DFT results

compound  symmetry  case  method  remark  result
single gas-phase pair of neutral I and W atoms  -  lowest electronic state found, unrestricted calculation  scalar-relativistic ωB97M-V  unlike r2SCAN's  net number of unpaired electrons at 0.5 Å 3; net number of unpaired electrons at 1.8 Å 3; net number of unpaired electrons at 2 Å 3
α-Al2O3  -  vacancy on the O sublattice, defect conc. 1E20/cm³, charge 0  PBEsol (partly with r²SCAN force constants) + T-matrix and Boltzmann transport  the same calculation in r2SCAN missed its lab check; a lower structure may have been missed; this charge state may not be the stable one  lattice thermal conductivity perpendicular to the c axis at 300 K 32.5 W/m-K; lattice contribution to the thermal conductivity in the c direction at 300 K 33.1 W/m-K
amorphous InGaZnO4 of low density (5.24 g/cm³)  -  O atom (bonded to 2 In, 1 Ga and 1 Zn; 3.97 Å from the defect) at interstitial H (charge +1; as a hydroxyl; nearest metals Zn at 2.5 Å, Zn at 2.6 Å, Zn at 2.6 Å, In at 2.7 Å and In at 3.2 Å)  HSE06 on r²SCAN geometries  such values missed their lab check; a learned potential made the glass; includes a lasting rearrangement of the glass  ¹⁷O quadrupole coupling C_Q (eQV_zz/h) 3.83 MHz
β-Si3N4  -  substitutional carbon on the silicon site adjacent to substitutional carbon on the silicon site, charge -4, C1 but nearly Cs symmetry, atom: the defect's C nearest to N, with 1 N and 1 C as neighbours  DFT (r2SCAN)  the structure may be metastable in r2SCAN; further local modes may be missing  bond angle N-C-C 174 degrees
reaction Ru(cymene)* → Ru* + cymene* on Ru(10-15)  -  cymene: p-cymene  optB88-vdW//rev-vdW-DF2  the same calculation in rev-vdW-DF2 missed its lab check; DFT didn't follow the whole path; an earlier saddle may be higher  ETS − EIS, with the adsorbed reactant as initial state 1.17 eV
α-quartz SiO2  P3221  Al on Si's site next to Al on Si's site, charge -1, spin 1/2, about C1 symmetry, nucleus: Si with 4 O at 1.58 to 1.62 Å, 3.47 Å from the atom with the most spin  PBEsol on HSE06 geometries  -  Voronoi atomic spin population ρ 0.000 electrons
elementary step N(CH3)2* → CH3NCH2* + H* at the Co/Si-terminated (100) surface of CoSi  -  -  optB88-vdW//rev-vdW-DF2  the same calculation in rev-vdW-DF2 missed its lab check  ETS − EIS, with the adsorbed reactant as initial state 0.90 eV
bixbyite In2O3  Ia-3  Zn on In's site, charge +1, spin 1, on the In site with 6 O at a mean 2.19 Å, about C2 symmetry, nucleus: In with 6 O at 2.14 to 2.21 Å, 2.16 Å from the atom with the most spin, mean of 2 alike  hybrid DFT (HSE06)  a lower, rearranged state exists  indium-115 quadrupole coupling constant eQV_zz/h -86.3 MHz; quadrupole asymmetry parameter 0.28; Voronoi atomic spin population ρ -0.010 electrons; s contribution to the site's PAW-sphere spin magnetisation -0.006 electrons; PAW-sphere p spin population of the atom -0.008 electrons; d-orbital spin population in the atom's PAW sphere -0.001 electrons
slab of Si(100)-(2×1) with one NH2 and one H bonded to every dimer, NH2 lining one side of the row and H the other  -  etch step (*Si)2(*SiH)Si(NH2) + H2O(g) → (*Si)2(*SiH)Si(OH) + NH3(g) (H2O replacing NH2), lateral cell size: 1.18 nm²  transition-state theory on r²SCAN+rVV10  this method missed its lab check on barriers  decadic logarithm of the barrier-crossing frequency per vacant site in s⁻¹ from the gas at 1 Torr and 25 °C -5.4; decadic logarithm of the barrier-crossing frequency per vacant site in s⁻¹ from the gas at 1 Torr and 250 °C -2.5; decadic logarithm of the barrier-crossing frequency per vacant site in s⁻¹ from the gas at 1 Torr and 600 °C -1.0; log10 k (k in s⁻¹, reaction from the adsorbed state, 25 °C) -3.6; log10 k (k in s⁻¹, reaction from the adsorbed state, 250 °C) 2.7; log10 k (k in s⁻¹, reaction from the adsorbed state, 600 °C) 6.0
Si0.5Ge0.5(100)-(2×1) with its dimer atoms each bearing one F  -  etch step (*Si)GeF3 + *Si-F → *Si + *Si + GeF4(g) (GeF4 leaving, with a neighbour's F; once the site has reacted with 2 F2), one Ge at the site coordinated before the step to F at 1.70, 1.74 and 1.75 Å and Si at 2.38 Å, 1.22 nm² simulation cell  HSE06-D3(BJ)//r²SCAN+rVV10 with a ωB97M-V cluster correction  not checked against measurements; one random arrangement of the alloy; other bonds change too  ΔE_rxn (to adsorbed products) 2.31 eV
amorphous form of Ga2O3  -  Ga atom (with a share of the trapped electrons; neighbours O at 1.90, 1.92 and 1.95 Å; nearest metal Ga at 2.51 Å; 1.22 Å from the defect) at an O vacancy (charge 0; the missing O was bonded to 3 Ga; nearest metals Ga at 1.2 Å, Ga at 1.9 Å, Ga at 2.5 Å, Ga at 3.3 Å and Ga at 3.4 Å)  LAK ΔSCF on r²SCAN geometries  not checked against measurements; a learned potential made the glass; includes a lasting rearrangement of the glass  core-electron binding energy shift ΔCEBE of Ga 2p from the Ga mean in the defect-free film -0.06 eV
H_O in a-InGaO (In:Ga = 2:1)  -  -  hybrid DFT (HSE06)  a learned potential made the glass; not checked against measurements; leaves out levels buried in the valence band; some of its traps are shallow in r2SCAN, and may ionise in a larger cell  site-to-site standard deviation of the filled Kohn-Sham defect level, q = -1 0.38 eV
the Σ5 (310)[001] symmetric tilt grain boundary in fcc Cu  -  pulled along its normal at 0 K with the lateral lattice held, 40-site bicrystal 3.6 Å across at its narrowest with boundaries 12 Å apart, 450 eV cutoff, strain counted from the clean bicrystal's length, tension positive  DFT (r2SCAN)  -  normal traction at 0% strain 1.0 GPa; normal traction at 3% strain 5.9 GPa; normal traction at 6% strain 10.0 GPa; normal traction at 9% strain 12.5 GPa; normal traction at 12% strain 15.1 GPa; normal traction at 15% strain 17.3 GPa
bare NiSi(010), in the setting Pnma, whose b is the shortest axis  -  F atom (bonded to C) of intact adsorbed CF, coverage 0.89 per nm²  r²SCAN ΔSCF on r²SCAN+rVV10 geometries  its lab check passed, but had no case like this; the thin slab distorts; the surface is metastable, as it has a lower form; a bond of the surface opens  F 1s XPS peak position on a Fermi-referenced binding-energy scale calibrated with one measured line 684.98 eV
non-crystalline In–Ga–Zn oxide with [In]:[Ga]:[Zn] = 5:1:6  -  In atom (bonded to 4 O and 1 H; to 4 O without the defect; 1.87 Å from the defect) at an O vacancy holding two H (charge +2; as one H on metal and a hydroxyl; the missing O was bonded to 2 In and 1 Ga; nearest metals Ga at 1.7 Å, In at 2.1 Å, Zn at 3.2 Å, In at 3.3 Å and Zn at 3.4 Å)  DFT (r2SCAN)  such values missed their lab check, which had only other elements; a learned potential made the glass  ¹¹⁵In C_Q -214 MHz; η (EFG) 0.56
bare monoclinic ZrO2(-111)  -  surface Zr atom (bonded to 6 O, and to O of the adsorbate; 1.1 Å below the adsorbate-free surface's top heavy atom; one of 2 alike) beside the adsorbed product of the step MoO2Cl2 → MoO2Cl* + Cl*, coverage 0.75 per nm²  PBEsol ΔSCF on r²SCAN+rVV10 geometries  its lab check passed, but had no case like this; the product may have lower forms; less sure for a transition metal in a compound  XPS chemical shift of Zr 3d5/2 from the substrate component -0.09 eV